First-principles data

r2SCAN meta-GGA run on GeSi7 (space group R-3m) finished: lattice parameter a = 4.904 Å, lattice parameter c = 24.84 Å, theoretical density = 2.592 g/cc, mean distance to the closest neighbouring atom = 2.465 Å, minimum first-shell distance around Si = 2.451 Å, first-shell Si bond distance (max.) = 2.562 Å
SevenNet-0 (machine-learned potential) run on trigonal RuCu3Al6 (space group No. 156) finished: Voigt–Reuss–Hill shear modulus = 25.16 GPa, Hill Young's modulus E_H = 70.16 GPa, elastic stiffness coefficient c11 = 139.9 GPa, elastic stiffness coefficient c12 = 97.99 GPa, elastic stiffness coefficient c13 = 85.56 GPa, elastic stiffness coefficient c33 = 183.3 GPa
DSH run on monoclinic LiLu2NbO6 (space group No. 14) finished: computed band gap = 6.55 eV
HSE06 hybrid DFT run on In2AlGaS4 (space group C2), C2 order with 33% unlike pairs (remark: doubtful: it includes the strain energy of another functional's geometry) finished: total energy with respect to the C2 configuration with 100% unlike-atom pairs = -1.063 meV per atom
SCAN run on VCr2Mn3 (space group P4/mmm) finished: N(E) within ~0.2 eV of E_F = 1.187 states/eV per atom
DFT (PBEsol) run on CuGeSiP3 (space group Cm), Cm order with 57% unlike pairs finished: heat of formation = -0.12 eV per atom
DFT (PBEsol) run on HTT La2NiO4, +2% biaxial strain in the (001) plane finished: net spin moment = 0.08 μB per atom
MACE-MPA-0 (machine-learned potential) run on monoclinic Cd6STe5 (space group No. 12) (remark: without LO-TO splitting) finished: highest-frequency Γ mode without LO–TO splitting = 164 1/cm
BEEF-vdW run on trigonal Rb2NaFeH6 (space group No. 164) finished: net spin moment = 0.10 μB per atom
r2SCAN meta-GGA run on Cs2MgZnP2 (space group P-4m2) (remark: doubtful) finished: directionally averaged hole effective mass (harmonic mean) = 0.439 mₑ
rVV10 run on monoclinic SnReSe4 (space group No. 12) finished: computed band gap = 0.00 eV
r2SCAN meta-GGA run on trigonal Ge6SiC (space group No. 156) finished: N(E) within ~0.2 eV of E_F = 0.059 states/eV per atom